monoclinic Al2B4N5Sb in Cm, monoclinic
functional: PET-MAD-S 1.6 (machine-learned potential)
remark: doubtful: it includes the strain energy of another functional's geometry
formation energy: -0.50 eV/atom

rhombohedral Sc3InAlN5 in R3m, rhombohedral
functional: r²SCAN+rVV10
formation energy: -1.59 eV/atom

In2GaP3 in I-4m2
functional: DFT (LDA)
formation energy: -0.27 eV/atom

ilmenite-type ZnSnO3 in R-3
functional: DFT (LDA)
remark: doubtful: it includes the strain energy of another functional's geometry
formation energy: -1.81 eV/atom